Simulation summary

Compound & Space group & System & Theory & Remark & Result \\
\hline
CuNiO2 & R-3m & (01-12)-oriented surface & DFT-r2SCAN & on (01−12), O next to Ni, H to Ni and O & H2O dissociation barrier relative to the adsorbed molecule at the r2SCAN level 0.37 eV; r2SCAN TS energy for H2O dissociation relative to the gas-phase molecule and clean surface -0.21 eV \\
HfZr3Se2 & P4mm & - & DFT-r2SCAN & - & theoretical band gap 0.00 eV \\
TlMg7Zn6Te7Se7 & R3 & (01-12)-oriented surface & DFT-r2SCAN & - & specific surface energy 0.44 J/m^2 \\
LiSrYMg3N4 & Pc & - & DFT-HSE06 & - & theoretical band gap 3.11 eV \\